- MeOH adsorbed on α-quartz SiO2(0001) with 9.7 geminal silanols per nm², coverage 0.70 per nm², intact: RPA@PBEsol//r2SCAN+rVV10 (remark: the same calculation in CCSD(T)-corrected RPA+rSE missed its lab check) adsorbate binding energy E$_b$ (more negative = stronger binding) -0.46 eV